{"compound": "Pt5Si3", "space_group": "Pbam, orthorhombic", "method": "r2SCAN", "Debye temperature Θ_D from the average sound velocity [K]": 209.8}
{"compound": "HfIr", "space_group": "P4/mmm", "method": "LDA", "Debye temperature Θ_D from the average sound velocity [K]": 253.8}
{"compound": "Ba4Se3", "space_group": "R-3m, rhombohedral", "method": "HSE06", "Debye temperature Θ_D from the average sound velocity [K]": 157.5}
{"compound": "TiRuIr2", "space_group": "P4/mmm, tetragonal", "method": "r2SCAN", "Debye temperature Θ_D from the average sound velocity [K]": 432.7}